First-principles data

| Formula | Space group | System | Functional | Remark | Result |
|---|---|---|---|---|---|
| calcium monoaluminate | P2_1/m | (010) facet, 5.7 Å slab | HSEsol | - | electron affinity 1.20 eV |
| CoCu3 | P-6m2 | (11-20) surface, 7.5 Å film | PBEsol | - | surface energy 2.13 J/m2 |
| NiAgCu4 | P-3m1 | (10-10) facet, 9.0 Å slab | PBEsol | - | density of states within about 0.2 eV of the Fermi level 0.543 states/eV per atom; largest spin moment on one atom 0.000 μB; spin polarisation near the Fermi level -14.94 % |
| Ca4PdAg | P4/mcc | - | r²SCAN+rVV10 | - | density of states within about 0.4 eV of the Fermi level 0.633 states/eV per atom |
| YHfSb | P4/nmm | - | r2SCAN | - | volume 25.0 Å³/atom |
| Mg3RhAg | C2/c | In_Mg (next to 2 Ag, 9 Mg and 3 Rh), 1-in-18 replacement | PBEsol | - | substitution energy -0.10 eV |
| YSc2Sb3 | I4/mmm | - | PBEsol | - | density of states within about 0.2 eV of the Fermi level 0.178 states/eV per atom; shear modulus (Hill average) 37.30 GPa; Young's modulus (Hill average) 94.87 GPa; elastic constant C11 115.3 GPa; elastic constant C12 69.95 GPa; elastic constant C13 20.99 GPa |
| calcium dioxide | Pna2_1 | (100) facet, 7.0 Å slab | HSE06 | - | electron affinity 1.23 eV |
| CaZnP | C2/m | (001) surface, 6.3 Å film | PBEsol+D3(BJ) | - | theoretical smallest direct gap 1.315 eV |
| A15 V3Pd | - | Ti_Pd, 1-in-8 replacement | HSE06 | - | density of states within about 0.4 eV of the Fermi level 0.697 states/eV per atom |
| Pd5Sn2 | Ibam | - | PET-OMAD-S (machine-learned potential) | - | lowest optical phonon at the zone centre (negative if imaginary) -27.36 cm⁻¹ |
| Ti5MoCo4 | P4/mmm | Zr_Ti (site 2 of 3), 1-in-20 replacement | N12 | doubtful: it includes the strain energy of another functional's geometry | substitution energy 0.27 eV |